Relaxed structures from a DFT study of a Ge dangling bond (backed by three Ge) near the interface of HfO2 on Ge(001)

They can include metastable forms and reference structures, such as a clean host or a free molecule. Learned potentials proposed many of the starting structures, and made any amorphous part.

A reaction's end (ClGe88H4Hf37O86, net moment 1 μB), relaxed in r2SCAN:
216
Lattice="11.3521 0 0 0 11.3521 0 -0.0988 -0.4446 27.7928" pbc="T T T"
Ge 0.294 2.416 0.476
Ge 8.125 5.493 0.537
Ge 5.845 7.93 0.507
Ge 11.103 8.706 0.464
Ge 2.606 0.034 0.618
Ge 5.076 3.201 0.618
Ge 3.255 4.951 0.618
Ge 8.8 11.211 0.702
Ge 9.801 6.988 1.678
Ge 7.056 9.761 1.716
Ge 4.168 1.36 1.915
Ge 1.417 4.065 1.929
Ge 4.15 6.867 1.898
Ge 6.886 4.06 2.016
Ge 1.275 9.871 1.981
Ge 10.053 1.368 2.076
Ge 11.259 5.583 3.15
Ge 8.46 8.39 3.234
Ge 5.635 11.213 3.178
Ge 8.45 2.727 3.336
Ge 2.751 8.39 3.251
Ge 2.745 2.657 3.427
Ge 5.593 5.579 3.422
Ge 11.337 11.241 3.511
Ge 1.322 6.965 4.647
Ge 7.031 1.254 4.677
Ge 9.868 4.213 4.686
Ge 7.045 7.032 4.733
Ge 4.205 9.831 4.655
Ge 9.832 9.789 4.745
Ge 4.168 4.128 4.772
Ge 1.386 1.306 4.888
Ge 5.632 2.706 6.112
Ge 11.274 2.789 6.147
Ge 2.741 5.581 6.102
Ge 8.464 5.62 6.136
Ge 5.615 8.448 6.116
Ge 11.287 8.379 6.108
Ge 8.439 11.246 6.122
Ge 2.836 11.222 6.186
Ge 9.85 1.344 7.526
Ge 7.031 4.169 7.516
Ge 4.162 7.015 7.497
Ge 1.353 9.804 7.53
Ge 7.039 9.861 7.54
Ge 4.24 1.328 7.582
Ge 1.349 4.202 7.554
Ge 9.884 7.011 7.579
Ge 11.286 -0.09 8.914
Ge 2.786 2.785 8.941
Ge 8.476 2.8 8.94
Ge 5.581 5.603 8.907
Ge 2.757 8.4 8.948
Ge 5.661 -0.088 8.973
Ge 11.309 5.604 8.986
Ge 8.479 8.486 8.956
Ge 1.343 1.351 10.302
Ge 7.087 1.368 10.336
Ge 7.007 7.064 10.275
Ge 4.201 9.825 10.307
Ge 4.147 4.244 10.387
Ge 9.908 4.191 10.391
Ge 1.335 7.039 10.423
Ge 9.902 9.89 10.426
Ge 2.787 -0.074 11.641
Ge 5.636 2.794 11.67
Ge 8.49 5.741 11.664
Ge 5.575 8.407 11.741
Ge 8.527 0.034 11.814
Ge -0.031 2.724 11.8
Ge 2.685 5.622 11.88
Ge -0.027 8.475 11.889
Ge 7.177 4.164 12.948
Ge 4.182 1.365 13.003
Ge 6.991 9.954 13.039
Ge 1.524 9.898 13.207
Ge 1.216 4.232 13.31
Ge 4.152 7.027 13.262
Ge 9.885 7.044 13.297
Ge 9.954 1.364 13.36
Ge 5.872 5.674 14.267
Ge 5.475 -0.101 14.41
Ge 2.789 2.717 14.425
Ge 8.905 3.32 14.429
Ge 8.196 8.425 14.466
Ge 10.655 5.135 14.637
Ge 0.265 0.011 14.687
O 6.821 7.227 14.665
Ge 3.166 8.795 14.676
O 4.317 10.127 15.241
O 1.651 1.343 15.272
H 6.238 0.605 15.535
O 3.872 3.251 15.631
H 1.022 1.891 15.826
O 7.986 3.132 15.898
O 5.831 5.296 16.004
O 2.983 5.773 16.23
O 8.07 8.867 16.2
O 11.146 10.641 16.169
O 2.555 8.54 16.28
Cl 10.775 2.581 16.462
O 8.52 5.965 16.656
Hf 6.669 7.168 16.81
O -0.011 7.885 17.045
O 5.063 8.176 17.094
Hf 4.043 4.489 17.309
Hf 7.404 4.221 17.447
Hf 1.835 6.891 17.423
O 4.405 0.646 17.49
O 8.146 0.563 17.522
O 5.699 3.095 17.612
Hf 4.154 9.881 17.604
O 2.182 10.689 17.652
O 2.414 3.23 17.896
O 0.293 5.571 17.869
Hf 0.373 9.704 17.965
Hf 6.314 1.221 18.108
Hf 8.209 9.896 18.1
Hf 2.555 1.222 18.24
Hf 9.882 6.718 18.177
O 6.212 10.369 18.206
O 5.859 5.702 18.323
O 7.685 7.78 18.492
Hf 9.81 1.569 18.608
O 10.027 10.879 18.615
O 2.878 5.59 18.794
O 0.607 1.293 18.856
O 8.055 2.74 18.857
O 8.319 5.29 18.942
O 1.91 8.326 18.892
O 9.992 8.614 19.016
O 10.514 3.509 19.137
Hf 1.044 4.149 19.157
O 4.089 9.875 19.615
Hf 6.816 6.513 19.907
O 5.878 0.977 20.015
O 2.966 1.005 20.129
O 4.256 3.672 20.079
O 10.246 6.156 20.106
O 7.954 10.235 20.141
O 0.642 10.257 20.054
Hf 9.138 4.186 20.466
O 6.03 8.22 20.54
O 10.055 1.368 20.701
Hf 2.468 9.128 20.737
Hf 9.885 9.935 20.703
Hf 5.901 10.278 20.737
O 1.295 2.884 20.814
Hf 3.422 5.39 20.825
O 1.32 5.372 20.868
Hf 0.865 0.888 20.989
Hf 4.538 2.055 21.148
O 7.897 5.598 21.333
O 3.369 7.365 21.258
O 5.393 5.797 21.439
Hf 10.905 6.616 21.945
O 9.449 8.351 21.866
O 8.091 3.137 21.963
O 10.492 4.369 21.962
O 0.827 8.271 21.987
O 4.152 9.578 22.07
O 1.93 10.815 22.131
O 10.747 10.917 22.308
O 5.349 0.344 22.388
Hf 5.116 7.782 22.395
Hf 1.007 3.928 22.546
O 8.068 0.348 22.578
O 3.19 1.785 22.622
O 3.048 4.472 22.62
Hf 9.42 1.706 22.715
Hf 6.793 4.579 22.713
O 6.701 9.291 22.726
O 5.353 3.175 22.75
O 0.295 1.915 23.069
Hf 3.559 -0.14 23.413
O 6.712 6.758 23.366
Hf 0.591 9.689 23.436
O 0.782 5.827 23.473
O 9.513 6.393 23.45
Hf 8.338 8.151 23.661
Hf 6.702 -0.205 23.946
Hf 3.729 3.268 24.1
O 4.538 7.477 24.316
O 2.438 9.656 24.262
O 9.467 3.354 24.421
O 10.315 8.902 24.434
O 1.636 3.616 24.593
O 7.248 4.661 24.65
O 9.61 0.903 24.685
O 4.897 10.444 24.762
O 8.003 9.857 24.908
O 2.85 1.344 24.982
O 6.953 1.518 25.031
O 4.681 4.751 25.047
O 0.375 -0.338 25.109
Hf 0.87 1.643 25.067
Hf 9.232 5.344 25.111
Hf 5.993 6.294 25.295
Hf 1.374 5.678 25.426
O 8.054 7.017 25.496
Hf 3.607 8.792 25.632
Hf 9.791 10.47 25.61
Hf 8.568 2.243 25.838
O 2.165 7.42 25.857
O 10.924 5.675 26.123
O 10.947 2.294 26.632
O 5.221 7.814 26.665
O 8.566 4.083 26.946
O 2.419 4.698 26.87
O 8.629 0.414 27.028
H 5.452 2.355 27.007
H 0.374 7.905 26.969
O 3.277 9.918 27.26
O 1.416 0.804 27.62
O 6.656 6.026 27.622
O 9.892 9.621 27.612

A reaction's end (ClGe88H4Hf37O86, net moment 1 μB), relaxed in r2SCAN:
216
Lattice="11.3521 0 0 0 11.3521 0 -0.0988 -0.4446 27.7928" pbc="T T T"
Ge 0.305 2.397 0.48
Ge 8.124 5.483 0.54
Ge 5.84 7.917 0.504
Ge 11.106 8.698 0.467
Ge 2.614 0.015 0.628
Ge 5.083 3.184 0.624
Ge 3.263 4.94 0.623
Ge 8.803 11.201 0.706
Ge 9.809 6.971 1.681
Ge 7.062 9.741 1.715
Ge 4.178 1.341 1.924
Ge 1.428 4.043 1.931
Ge 4.162 6.848 1.91
Ge 6.894 4.043 2.023
Ge 1.281 9.853 1.991
Ge 10.066 1.349 2.082
Ge 11.272 5.558 3.151
Ge 8.466 8.371 3.238
Ge 5.647 11.19 3.182
Ge 8.461 2.705 3.34
Ge 2.76 8.367 3.258
Ge 2.753 2.638 3.434
Ge 5.603 5.56 3.434
Ge -0.006 11.223 3.522
Ge 1.339 6.931 4.65
Ge 7.048 1.224 4.682
Ge 9.884 4.186 4.689
Ge 7.058 7.01 4.744
Ge 4.221 9.805 4.66
Ge 4.18 4.102 4.781
Ge 9.843 9.763 4.75
Ge 1.4 1.286 4.901
Ge 5.648 2.675 6.112
Ge 2.76 5.555 6.118
Ge 8.483 5.594 6.138
Ge 11.299 8.34 6.102
Ge 5.629 8.423 6.132
Ge 8.45 11.214 6.136
Ge 11.282 2.763 6.163
Ge 2.855 11.194 6.19
Ge 9.862 1.306 7.544
Ge 7.054 4.134 7.508
Ge 4.186 6.986 7.521
Ge 1.373 9.756 7.513
Ge 4.265 1.296 7.587
Ge 1.359 4.181 7.565
Ge 9.899 6.984 7.586
Ge 7.053 9.833 7.564
Ge 2.8 2.749 8.93
Ge 5.628 5.566 8.913
Ge 11.305 11.191 8.899
Ge 5.681 -0.114 9.002
Ge 8.477 2.765 8.951
Ge -0.032 5.588 9.004
Ge 2.772 8.378 8.962
Ge 8.501 8.451 8.977
Ge 1.386 1.258 10.258
Ge 7.055 7.015 10.311
Ge 4.22 9.792 10.331
Ge 7.108 1.338 10.38
Ge 9.923 4.147 10.389
Ge 4.185 4.2 10.357
Ge 1.344 7.03 10.446
Ge 9.933 9.843 10.45
Ge 2.816 -0.103 11.678
Ge -0.015 2.611 11.706
Ge 5.605 2.74 11.698
Ge 8.545 5.7 11.73
Ge 8.577 -0.006 11.842
Ge 2.738 5.587 11.821
Ge 5.595 8.361 11.751
Ge 0.008 8.47 11.965
Ge 7.107 4.162 12.952
Ge 7.004 9.933 13.031
Ge 4.143 1.364 13.086
Ge 1.319 4.072 13.124
Ge 4.127 7.012 13.263
Ge 1.501 9.972 13.289
Ge 10.041 1.316 13.382
Ge 9.904 7.062 13.419
Ge 10.652 4.863 14.239
Ge 8.811 3.202 14.344
Ge 5.844 5.689 14.289
Ge 5.494 -0.121 14.413
Ge 8.168 8.43 14.518
Ge 2.672 2.597 14.589
O 6.779 7.247 14.688
Ge 3.164 8.813 14.663
Ge 0.408 0.179 14.875
O 4.375 10.077 15.248
H 6.294 0.554 15.537
O 1.697 1.332 15.522
O 3.799 3.261 15.695
O 8.294 3.116 16.01
O 5.846 5.277 16.011
Cl 0.037 3.848 16.097
O 8.019 8.889 16.234
O 2.986 5.804 16.273
O 2.567 8.557 16.268
O 11.065 10.764 16.252
H 10.472 2.202 16.654
O 8.49 6.008 16.669
Hf 6.633 7.171 16.842
O -0.032 7.95 17.035
O 5.021 8.158 17.174
Hf 4.028 4.511 17.349
O 4.353 0.65 17.446
Hf 7.441 4.234 17.44
O 8.087 0.579 17.529
Hf 1.841 6.955 17.451
O 5.725 3.105 17.556
Hf 4.101 9.88 17.617
O 2.136 10.665 17.63
Hf 2.437 1.261 18.024
O 2.381 3.306 17.953
Hf 0.312 9.747 17.983
Hf 6.246 1.226 18.09
O 0.302 5.748 18.052
Hf 8.148 9.911 18.13
Hf 9.849 6.763 18.211
O 6.161 10.376 18.222
O 5.851 5.699 18.331
O 7.656 7.794 18.52
Hf 9.745 1.577 18.611
O 0.518 1.31 18.726
O 9.944 10.889 18.672
O 2.883 5.652 18.826
O 8.022 2.764 18.903
O 8.303 5.304 18.942
O 1.913 8.376 18.902
O 10.478 3.538 19.001
O 9.973 8.626 19.057
Hf 1.011 4.207 19.185
O 4.051 9.915 19.632
Hf 6.787 6.511 19.922
O 5.815 0.988 19.996
O 2.869 1.076 19.971
O 4.242 3.711 20.049
O 0.605 10.293 20.049
O 10.173 6.158 20.151
O 7.9 10.241 20.166
Hf 9.121 4.172 20.452
O 5.998 8.224 20.546
O 10.05 1.437 20.688
Hf 2.445 9.144 20.749
Hf 9.836 9.957 20.729
Hf 5.852 10.289 20.735
O 1.23 2.914 20.79
Hf 3.401 5.422 20.834
Hf 0.879 0.908 20.922
O 1.292 5.41 20.902
Hf 4.446 2.062 21.071
O 7.852 5.55 21.326
O 3.339 7.385 21.288
O 5.364 5.81 21.452
O 10.471 4.351 21.948
O 9.416 8.365 21.881
O 8.081 3.126 21.981
Hf 10.887 6.627 21.954
O 0.793 8.293 21.984
O 4.14 9.587 22.075
O 1.919 10.833 22.101
O 10.728 10.951 22.302
O 5.325 0.361 22.376
Hf 5.103 7.789 22.405
O 8.076 0.338 22.576
O 3.125 1.779 22.563
Hf 0.983 3.935 22.555
O 3.021 4.465 22.606
Hf 9.424 1.712 22.716
O 5.312 3.154 22.702
Hf 6.762 4.547 22.714
O 6.681 9.29 22.744
O 0.285 1.927 23.073
Hf 3.544 -0.13 23.4
O 9.492 6.395 23.449
O 6.7 6.754 23.367
Hf 0.57 9.718 23.427
O 0.749 5.82 23.49
Hf 8.316 8.155 23.67
Hf 6.689 -0.201 23.928
Hf 3.719 3.257 24.065
O 2.424 9.662 24.243
O 4.524 7.47 24.323
O 9.476 3.354 24.431
O 10.307 8.913 24.429
O 1.63 3.622 24.601
O 7.244 4.648 24.647
O 9.609 0.907 24.691
O 4.881 10.45 24.754
O 2.848 1.351 24.948
O 7.991 9.867 24.913
O 6.951 1.52 25.022
O 4.68 4.733 25.009
O 0.37 -0.331 25.109
Hf 0.859 1.653 25.056
Hf 9.224 5.341 25.108
Hf 5.984 6.284 25.288
Hf 1.361 5.679 25.436
O 8.037 7.011 25.501
Hf 3.595 8.797 25.619
Hf 9.782 10.472 25.612
Hf 8.56 2.24 25.839
O 2.145 7.43 25.843
O 10.91 5.675 26.134
O 10.956 2.287 26.641
O 5.202 7.796 26.665
O 8.56 4.076 26.948
O 2.428 4.724 26.882
O 8.626 0.414 27.038
H 5.466 2.333 27.017
H 0.386 7.901 26.975
O 3.279 9.906 27.262
O 1.427 0.786 27.631
O 6.652 6.012 27.626
O 9.895 9.613 27.613

A reaction's end (ClGe88H4Hf37O86, net moment 1 μB), relaxed in r2SCAN:
216
Lattice="11.3521 0 0 0 11.3521 0 -0.0988 -0.4446 27.7928" pbc="T T T"
Ge 0.314 2.434 0.46
Ge 8.129 5.499 0.529
Ge 5.846 7.939 0.49
Ge 11.106 8.723 0.459
Ge 2.63 0.051 0.59
Ge 5.09 3.219 0.64
Ge 3.275 4.973 0.666
Ge 8.8 11.228 0.7
Ge 9.808 6.997 1.673
Ge 7.062 9.768 1.714
Ge 4.18 1.368 1.922
Ge 1.426 4.07 1.945
Ge 4.176 6.89 1.922
Ge 6.902 4.079 2.029
Ge 1.289 9.895 1.964
Ge 10.073 1.381 2.066
Ge 11.269 5.598 3.155
Ge 8.471 8.401 3.237
Ge 5.649 11.223 3.185
Ge 8.473 2.743 3.335
Ge 2.764 8.416 3.251
Ge 2.756 2.663 3.442
Ge 5.617 5.599 3.441
Ge 0.002 11.257 3.507
Ge 1.335 6.987 4.646
Ge 7.05 1.272 4.678
Ge 9.882 4.229 4.694
Ge 4.216 9.848 4.666
Ge 9.847 9.807 4.745
Ge 4.184 4.145 4.781
Ge 7.064 7.05 4.752
Ge 1.396 1.313 4.904
Ge 8.457 -0.085 6.129
Ge 5.651 2.722 6.12
Ge 2.755 5.606 6.108
Ge 11.304 8.4 6.114
Ge 5.626 8.465 6.13
Ge 11.285 2.804 6.157
Ge 8.481 5.635 6.152
Ge 2.85 11.232 6.206
Ge 9.863 1.363 7.548
Ge 7.048 4.183 7.534
Ge 4.17 7.039 7.518
Ge 7.05 9.886 7.545
Ge 4.258 1.346 7.592
Ge 1.364 4.22 7.554
Ge 9.904 7.032 7.586
Ge 1.367 9.815 7.555
Ge 11.308 -0.064 8.936
Ge 2.797 2.802 8.944
Ge 5.589 5.615 8.918
Ge 5.676 -0.069 8.991
Ge 8.489 2.817 8.971
Ge -0.023 5.621 8.989
Ge 2.769 8.418 8.99
Ge 8.497 8.515 8.954
Ge 1.369 1.379 10.328
Ge 7.02 7.093 10.26
Ge 4.207 9.87 10.344
Ge 7.097 1.38 10.37
Ge 9.941 4.212 10.409
Ge 4.153 4.251 10.399
Ge 9.917 9.913 10.435
Ge 1.349 7.027 10.454
Ge 8.513 5.783 11.645
Ge 2.815 -0.011 11.705
Ge 5.616 2.792 11.696
Ge 5.599 8.429 11.736
Ge 8.549 0.048 11.844
Ge 0.013 2.763 11.836
Ge 2.696 5.597 11.921
Ge -0.016 8.49 11.886
Ge 7.151 4.226 12.895
Ge 4.178 1.441 13.132
Ge 7.005 9.969 13.051
Ge 4.174 7.041 13.238
Ge 1.512 9.917 13.203
Ge 9.88 7.082 13.292
Ge 10 1.386 13.371
Ge 1.266 4.208 13.423
Ge 5.884 5.704 14.274
Ge 5.491 -0.102 14.436
Ge 8.859 3.388 14.357
Ge 8.193 8.444 14.49
Ge 10.642 5.175 14.61
Ge 3.187 8.816 14.625
Ge 2.645 2.55 14.687
O 6.802 7.263 14.675
Ge 0.365 0.03 14.771
O 4.34 10.107 15.245
O 1.67 1.164 15.382
H 10.563 1.977 15.516
H 6.296 0.547 15.572
O 8.074 3.13 15.901
O 5.874 5.257 15.987
O 3.478 2.832 16.188
O 2.552 8.48 16.197
O 8.056 8.867 16.221
O 11.055 10.702 16.211
O 3.054 5.647 16.354
Cl 10.9 2.747 16.534
O 8.519 5.978 16.634
Hf 6.623 7.158 16.819
O 0.007 7.929 17.039
O 5.036 8.18 17.127
Hf 7.403 4.224 17.424
Hf 1.869 6.906 17.385
O 8.149 0.534 17.522
O 4.41 0.603 17.476
O 5.699 3.084 17.607
Hf 3.951 4.4 17.593
O 2.177 10.695 17.575
O 0.292 5.587 17.713
Hf 4.108 9.882 17.652
Hf 2.49 1.355 17.836
Hf 0.381 9.742 17.964
Hf 6.309 1.2 18.084
Hf 9.901 6.716 18.111
Hf 8.194 9.859 18.129
O 2.197 3.368 18.204
O 5.857 5.691 18.335
O 6.206 10.353 18.284
O 7.661 7.766 18.485
Hf 9.796 1.51 18.642
O 0.575 1.161 18.718
O 9.991 10.821 18.667
O 8.049 2.727 18.846
O 1.982 8.364 18.838
O 8.34 5.285 18.924
O 2.81 5.711 18.909
O 10.505 3.462 19.049
O 9.977 8.548 19.034
Hf 0.875 4.428 19.329
O 4.064 9.933 19.653
O 2.928 1.153 19.852
Hf 6.828 6.507 19.908
O 5.876 1.005 19.991
O 4.281 3.753 19.959
O 10.432 6.01 20.005
O 0.646 10.208 20.037
O 7.968 10.213 20.173
Hf 9.127 4.121 20.428
O 6.023 8.216 20.521
O 10.09 1.403 20.671
Hf 2.47 9.114 20.735
Hf 9.907 9.887 20.71
Hf 5.914 10.287 20.717
Hf 1.014 0.935 20.77
O 1.232 2.95 20.809
Hf 3.439 5.418 20.882
Hf 4.479 2.08 21.016
O 1.343 5.482 21.05
O 7.944 5.577 21.309
O 3.386 7.373 21.292
O 5.419 5.796 21.442
O 9.445 8.275 21.836
O 10.501 4.33 21.918
Hf 10.917 6.578 21.944
O 8.112 3.112 21.951
O 0.807 8.267 21.998
O 1.943 10.829 22.04
O 4.165 9.571 22.071
O 5.345 0.36 22.34
O 10.696 10.909 22.313
Hf 5.15 7.797 22.396
O 3.157 1.774 22.502
O 8.059 0.368 22.552
O 5.35 3.179 22.649
Hf 1.003 3.903 22.613
O 3.049 4.437 22.618
Hf 9.47 1.671 22.701
Hf 6.824 4.553 22.693
O 6.719 9.289 22.709
O 0.301 1.933 23.167
Hf 3.568 -0.135 23.347
O 6.734 6.751 23.358
Hf 0.577 9.726 23.412
O 0.718 5.778 23.532
O 9.519 6.368 23.452
Hf 8.354 8.133 23.657
Hf 6.707 -0.201 23.914
Hf 3.785 3.235 24.059
O 2.432 9.692 24.226
O 4.548 7.462 24.307
O 9.462 3.349 24.418
O 10.32 8.909 24.417
O 1.709 3.618 24.645
O 7.255 4.644 24.636
O 9.541 0.881 24.677
O 4.901 10.431 24.713
O 2.933 1.344 24.914
O 7.994 9.847 24.895
O 6.897 1.529 25.014
O 4.701 4.717 25.023
O 0.362 -0.318 25.106
Hf 0.944 1.641 25.102
Hf 9.251 5.326 25.117
Hf 6.002 6.28 25.281
Hf 1.378 5.68 25.465
O 8.06 7 25.493
Hf 3.613 8.811 25.588
Hf 9.776 10.471 25.6
Hf 8.523 2.24 25.809
O 2.156 7.447 25.809
O 10.923 5.669 26.164
O 10.969 2.306 26.619
O 5.211 7.809 26.649
O 8.554 4.074 26.944
O 2.441 4.778 26.929
O 8.611 0.425 27.026
H 5.463 2.378 27.027
H 0.377 7.925 26.962
O 3.289 9.935 27.226
O 1.47 0.853 27.584
O 6.655 6.028 27.614
O 9.89 9.635 27.609

A reaction's end (ClGe88H4Hf37O86, net moment 1 μB), relaxed in r2SCAN:
216
Lattice="11.3521 0 0 0 11.3521 0 -0.0988 -0.4446 27.7928" pbc="T T T"
Ge 11.067 8.82 0.426
Ge 0.388 2.467 0.451
Ge 8.184 5.523 0.52
Ge 5.881 7.954 0.49
Ge 2.692 0.062 0.584
Ge 8.737 0.018 0.657
Ge 5.141 3.237 0.667
Ge 3.344 5.008 0.658
Ge 9.825 7.05 1.663
Ge 7.077 9.813 1.704
Ge 4.212 1.386 1.938
Ge 1.471 4.114 1.925
Ge 4.216 6.911 1.941
Ge 1.306 9.92 1.937
Ge 10.094 1.429 2.036
Ge 6.951 4.117 2.04
Ge 11.289 5.628 3.141
Ge 2.768 8.429 3.246
Ge 8.48 8.437 3.234
Ge 5.663 11.232 3.203
Ge 8.503 2.765 3.346
Ge 2.779 2.695 3.438
Ge 5.644 5.614 3.46
Ge 0.003 11.278 3.479
Ge 7.073 1.282 4.686
Ge 9.903 4.252 4.699
Ge 1.348 6.996 4.653
Ge 9.862 9.824 4.747
Ge 4.217 9.857 4.673
Ge 4.204 4.157 4.797
Ge 7.08 7.074 4.762
Ge 1.399 1.332 4.886
Ge 8.461 -0.087 6.147
Ge 5.659 2.717 6.133
Ge 2.758 5.604 6.125
Ge 11.305 8.401 6.12
Ge 5.621 8.467 6.144
Ge 11.29 2.808 6.165
Ge 8.487 5.643 6.16
Ge 2.84 11.238 6.203
Ge 7.053 4.178 7.544
Ge 4.17 7.034 7.54
Ge 4.252 1.337 7.6
Ge 9.867 1.359 7.562
Ge 1.365 4.212 7.577
Ge 9.904 7.028 7.6
Ge 1.365 9.812 7.564
Ge 7.044 9.88 7.567
Ge 5.582 5.593 8.936
Ge 5.653 -0.084 9.015
Ge 11.301 -0.084 8.954
Ge 2.79 2.779 8.966
Ge 8.479 2.799 8.989
Ge 11.311 5.604 9.013
Ge 2.752 8.405 9.011
Ge 8.485 8.491 8.974
Ge 7.014 7.056 10.288
Ge 1.36 1.35 10.357
Ge 7.081 1.359 10.39
Ge 4.149 4.221 10.421
Ge 9.921 4.187 10.439
Ge 4.178 9.854 10.381
Ge 1.327 7.009 10.48
Ge 9.907 9.883 10.45
Ge 5.62 2.778 11.737
Ge 8.482 5.732 11.697
Ge 5.572 8.388 11.747
Ge 2.767 -0.051 11.769
Ge 8.543 0.022 11.851
Ge -0.026 2.707 11.859
Ge 2.665 5.549 11.932
Ge -0.04 8.465 11.928
Ge 7.169 4.157 12.99
Ge 7.004 9.915 13.041
Ge 4.175 1.403 13.158
Ge 4.137 6.991 13.241
Ge 9.871 7.022 13.331
Ge 1.417 9.924 13.3
Ge 9.968 1.336 13.421
Ge 1.237 4.144 13.438
Ge 5.833 5.646 14.302
Ge 5.486 -0.17 14.427
Ge 8.896 3.291 14.462
Ge 8.154 8.374 14.499
Ge 3.131 8.766 14.616
Ge 2.623 2.489 14.712
Ge 10.64 5.105 14.664
O 6.748 7.207 14.699
Ge 0.246 0.06 14.888
O 4.353 10.011 15.231
O 1.717 1.053 15.418
H 6.3 0.466 15.569
O 7.98 3.076 15.94
O 5.761 5.231 16.037
O 2.563 8.454 16.23
O 7.99 8.795 16.233
O 3.356 2.829 16.273
O 10.949 10.701 16.33
Cl 10.832 2.565 16.378
O 2.97 5.607 16.378
O 8.428 5.909 16.666
Hf 6.573 7.127 16.839
O -0.035 7.908 17.026
O 4.947 8.056 17.213
H 1.473 3.663 17.29
O 4.333 0.542 17.367
O 8.105 0.479 17.431
Hf 1.791 6.894 17.403
Hf 7.379 4.187 17.46
O 5.658 3.039 17.578
Hf 3.984 4.439 17.6
Hf 4.04 9.812 17.56
O 2.104 10.636 17.595
Hf 2.416 1.258 17.749
O 0.23 5.557 17.708
Hf 6.245 1.128 17.945
O 1.918 3.419 18.119
Hf 9.829 6.748 18.081
Hf 0.245 9.716 18.072
Hf 8.17 9.834 18.127
O 6.116 10.287 18.196
Hf 9.79 1.541 18.441
O 5.818 5.618 18.385
O 7.618 7.69 18.506
O 0.534 1.108 18.699
O 9.861 10.908 18.83
O 7.999 2.651 18.855
O 2.724 5.696 18.92
O 1.81 8.319 18.902
O 9.841 8.639 18.86
O 8.338 5.219 18.994
O 10.412 3.458 19.076
Hf 0.634 4.568 19.485
O 3.952 9.873 19.579
O 2.888 1.173 19.757
O 4.178 3.756 19.807
O 5.778 0.97 19.851
Hf 6.811 6.429 19.938
O 10.506 6.197 19.963
O 0.525 10.198 20.122
O 7.776 10.181 20.119
Hf 8.987 3.914 20.473
O 5.996 8.154 20.517
Hf 5.761 10.231 20.567
Hf 0.983 0.942 20.721
O 10.093 1.426 20.661
Hf 2.396 9.086 20.748
O 1.246 2.995 20.794
Hf 4.445 2.087 20.866
Hf 3.402 5.428 20.853
Hf 9.655 10.258 20.894
O 1.318 5.579 21.15
O 3.378 7.364 21.293
O 7.869 5.409 21.355
O 5.375 5.761 21.464
O 10.509 4.323 21.752
O 9.517 8.461 21.849
Hf 10.937 6.688 21.926
O 4.182 9.541 22.034
O 2.002 10.835 21.992
O 8.1 2.973 22.092
O 0.892 8.269 22.14
O 5.44 0.308 22.218
O 10.857 -0.237 22.373
O 8.362 0.051 22.389
O 3.223 1.738 22.434
Hf 5.165 7.751 22.399
O 5.349 3.138 22.466
O 3.026 4.387 22.55
Hf 0.986 3.937 22.637
Hf 9.601 1.646 22.728
O 6.748 9.185 22.745
Hf 6.771 4.494 22.803
O 0.336 2.019 23.243
Hf 3.645 -0.142 23.274
O 9.518 6.422 23.381
O 6.769 6.672 23.378
Hf 0.615 9.814 23.448
O 0.605 5.734 23.601
Hf 8.384 8.174 23.657
Hf 6.781 -0.236 23.761
Hf 3.84 3.187 23.945
O 4.599 7.468 24.326
O 2.463 9.815 24.273
O 9.619 3.4 24.41
O 10.329 9.008 24.423
O 1.827 3.658 24.647
O 4.999 10.429 24.628
O 9.397 0.942 24.657
O 6.829 1.599 24.72
O 7.428 4.53 24.741
O 4.94 4.695 24.7
O 3.055 1.37 24.87
O 7.986 9.867 24.91
O 0.327 -0.204 25.119
Hf 9.407 5.364 25.078
Hf 1.076 1.694 25.157
Hf 6.095 6.289 25.297
Hf 1.443 5.716 25.478
O 8.128 6.991 25.473
Hf 8.351 2.42 25.642
Hf 3.675 8.85 25.567
Hf 9.741 10.57 25.604
O 2.183 7.509 25.736
O 11.011 5.711 26.236
O 11.14 2.41 26.608
O 5.247 7.804 26.642
O 2.677 4.886 26.858
H 0.278 8.035 26.894
O 8.516 0.57 26.98
H 5.508 2.414 27.041
O 8.655 4.098 26.963
O 3.381 9.952 27.226
O 1.556 0.878 27.564
O 6.691 6.037 27.597
O 9.851 9.759 27.599
